When Li on Zn's site next to a vacancy of O in wurtzite ZnO (space group P63mc) (charge +1, atom: Li with 3 O at 1.87 to 1.88 Å, part of the defect) is calculated with PBEsol ΔSCF on r²SCAN geometries (remark: such values missed their lab check, which had only other elements), the Li 1s BE shift referenced to the lithium-on-zinc defect with charge -1 is 1.23 eV.